DFT results

Task: estimate the PBE result for AgCo2Rh (space group P3m1).
Answer: density of states within about 0.2 eV of the Fermi level 0.798 states/eV per atom, mean Fermi velocity 3.732 10⁵ m/s, spin polarisation near the Fermi level -35.03 %, largest spin moment on one atom 1.821 μB, Drude plasma energy (mean over directions) 5.708 eV and Drude plasma energy (in the basal plane) 6.321 eV

Q: What does PBE give for Ni2PtCoCu4 (space group P4mm)?
A: The density of states within about 0.2 eV of the Fermi level is 1.056 states/eV per atom, the spin polarisation near the Fermi level is -59.03 % and the largest spin moment on one atom is 1.677 μB.

Q: What does PBE give for SbSe3 (space group P4/mmm)?
A: The density of states within about 0.2 eV of the Fermi level is 0.559 states/eV per atom.

Q: What does r2SCAN give for LiAg2Cd (space group Fm-3m)?
A: The density of states within about 0.2 eV of the Fermi level is 0.290 states/eV per atom and the mean Fermi velocity is 12.29 10⁵ m/s.

Task: estimate the MS2 result for Cu3Au-type SnPt3 (at 2.5 GPa).
Answer: density of states within about 0.2 eV of the Fermi level 0.304 states/eV per atom and mean Fermi velocity 3.210 10⁵ m/s

Task: estimate the PBEsol result for WMo2CrN4 (space group P3m1) (-1.5% uniaxial strain along [0001]).
Answer: density of states within about 0.2 eV of the Fermi level 0.501 states/eV per atom, energy relative to the unstrained cell 5.008 meV/atom and uniaxial stress, positive in tension -11.13 GPa

Q: What does PBE give for CaCuO2 (space group P4/mmm)?
A: The density of states within about 0.2 eV of the Fermi level is 0.183 states/eV per atom, the mean Fermi velocity is 6.551 10⁵ m/s, the shear modulus (Hill average) is 65.68 GPa, the Young's modulus (Hill average) is 166.7 GPa, the elastic constant C11 is 286.7 GPa and the elastic constant C12 is 145.5 GPa.

Task: estimate the LDA result for ordered SnS0.5Te1.5 (space group P3m1).
Answer: density of states within about 0.2 eV of the Fermi level 0.543 states/eV per atom

Task: estimate the r2SCAN result for InCuO2 (space group P4mm).
Answer: density of states within about 0.2 eV of the Fermi level 0.324 states/eV per atom

Q: What does RPBE give for CuAg2O2 (space group R-3m)?
A: The density of states within about 0.2 eV of the Fermi level is 0.812 states/eV per atom.

Task: estimate the PBEsol result for Co3Ti3Ge2Si (space group P-62m).
Answer: density of states within about 0.2 eV of the Fermi level 0.845 states/eV per atom, spin polarisation near the Fermi level 3.19 % and largest spin moment on one atom 0.090 μB

Task: estimate the LDA result for Mn6RuPd (space group P-6m2) (+1.5% biaxial strain in the (0001) plane, other dimensions held).
Answer: density of states within about 0.2 eV of the Fermi level 1.115 states/eV per atom

Q: What does PBE give for InAu (space group P4/mmm) (+1% uniaxial strain along [001])?
A: The density of states within about 0.2 eV of the Fermi level is 0.320 states/eV per atom, the mean Fermi velocity is 11.41 10⁵ m/s, the energy relative to the unstrained cell is 0.536 meV/atom and the uniaxial stress, positive in tension is 0.890 GPa.

Task: estimate the PBE result for IrAgGa6 (space group P-6m2) (at 4 GPa).
Answer: density of states within about 0.2 eV of the Fermi level 0.386 states/eV per atom

Q: What does WC give for Zn2Co3Fe3C2 (space group P4mm)?
A: The density of states within about 0.2 eV of the Fermi level is 0.721 states/eV per atom, the spin polarisation near the Fermi level is -67.01 % and the largest spin moment on one atom is 1.365 μB.

Q: What does PBEsol give for CaCu5-type LaNi5 (space group P6/mmm)?
A: The density of states within about 0.2 eV of the Fermi level is 1.006 states/eV per atom, the spin polarisation near the Fermi level is -25.12 % and the largest spin moment on one atom is 0.336 μB.

Q: What does r2SCAN give for ordered In0.25Al0.75 (space group Cmmm)?
A: The density of states within about 0.2 eV of the Fermi level is 0.380 states/eV per atom and the mean Fermi velocity is 12.03 10⁵ m/s.

Task: estimate the PBE result for WCr7 (space group P2/m).
Answer: density of states within about 0.2 eV of the Fermi level 0.711 states/eV per atom

Task: estimate the PBEsol result for Ti2CN (space group R-3m).
Answer: density of states within about 0.2 eV of the Fermi level 0.321 states/eV per atom and mean Fermi velocity 6.105 10⁵ m/s

Task: estimate the PBEsol result for AgCuCoSn (space group F-43m) (at 10 GPa).
Answer: density of states within about 0.2 eV of the Fermi level 0.662 states/eV per atom and mean Fermi velocity 4.860 10⁵ m/s

Q: What does PBE give for TaNbS5 (space group Pm)?
A: The density of states within about 0.2 eV of the Fermi level is 0.567 states/eV per atom.

Q: What does r2SCAN give for VNbTi2N4 (space group Pmmm) (-2% biaxial strain in the (001) plane)?
A: The density of states within about 0.2 eV of the Fermi level is 0.544 states/eV per atom and the mean in-plane stress, positive in tension is -12.16 GPa.

Q: What does LAK give for TiNbSi2 (space group Cmmm)?
A: The density of states within about 0.2 eV of the Fermi level is 0.449 states/eV per atom.

Task: estimate the revPBE result for VTiGe2 (space group Pmm2) (+0.75% shear strain between [001] and [010]).
Answer: density of states within about 0.2 eV of the Fermi level 0.665 states/eV per atom and mean Fermi velocity 3.937 10⁵ m/s